Simulation summary

AuRhIn2 [P4/mmm, tetragonal] by HSE06 => energy of formation -0.3 eV/atom
Ge3Si6C [Cm, monoclinic] by PBEsol (remark: without LO-TO splitting) => top optical phonon 632 cm-1
Mn2Hg2SeTe3 [P3m1, trigonal] by rev-vdW-DF2 (remark: not the ground state) => density of states within about 0.2 eV of the Fermi level 0.161 states/eV per atom, spin polarisation near the Fermi level -41.20 %, largest spin moment on one atom 4.266 μB
BePbSn2Te4 [P2/m] by PET-OMAD-S (machine-learned potential) => bulk modulus 48 GPa